Q: What does HSE06 hybrid DFT give for AlSb (F-43m) (-3.6% biaxial strain in the (001) plane)?
A: The computed smallest direct gap is 2.438 eV, the energy relative to the unstrained cell is 23.18 meV/atom and the mean in-plane stress, positive in tension is -3.630 GPa.
Experimentally, unstrained AlSb (F-43m) has a smallest direct gap of 2.3 eV (300 K).

Q: What does HSE06 hybrid DFT give for HgZn3STe3 (#156) (+0.8% biaxial strain in the (10-10) plane)?
A: The computed smallest direct gap is 0.463 eV, the energy relative to the unstrained cell is 1.003 meV/atom and the mean in-plane stress, positive in tension is 0.720 GPa.

Task: estimate the HSE06 hybrid DFT result for In2AlAs3 (indium aluminum arsenide) (#156) (on the lattice of In2AlP3).
Answer: computed smallest direct gap 1.652 eV

Task: estimate the HSE06 hybrid DFT result for B4PAsSb2 (Amm2) (-0.75% biaxial strain in the (010) plane).
Answer: computed smallest direct gap 1.258 eV

Q: What does r2SCAN meta-GGA give for Pb6ZnSe7 (lead zinc selenide) (#139)?
A: The computed smallest direct gap is 0.960 eV.

Task: estimate the vdW-DF3-opt1 result for TiSiO4 (#65) (at 20 GPa).
Answer: computed smallest direct gap 1.115 eV

Q: What does HSE06+D3 give for TaO2H (R3m)?
A: The computed smallest direct gap is 5.156 eV.

Task: estimate the evGW0@r²SCAN result for K3AgCl4 (potassium silver chloride) (#65) (on the lattice of K3NaCl4).
Answer: computed smallest direct gap 6.006 eV

Q: What does r2SCAN meta-GGA give for intermetallic Ca2AuBi (#225) (-2.25% biaxial strain in the (001) plane) (remark: doubtful: the gap is so narrow that the bands may be crossed or inverted)?
A: The computed smallest direct gap is 0.145 eV.

Q: What does HSE06 hybrid DFT give for Mg2Zn3Te5 (magnesium zinc telluride) (#119) (-0.75% uniaxial strain along [110])?
A: The computed smallest direct gap is 2.462 eV.

Task: estimate the HSE06+D3 result for InGaSe2 (indium gallium selenide) (#156) (+1.5% shear strain between [11-20] and [0001]).
Answer: computed smallest direct gap 1.351 eV, energy relative to the unstrained cell 0.106 meV/atom and shear stress 0.083 GPa

Q: What does RS-DDH give for CaTiN2 (calcium titanium nitride) (#59)?
A: The computed smallest direct gap is 1.448 eV.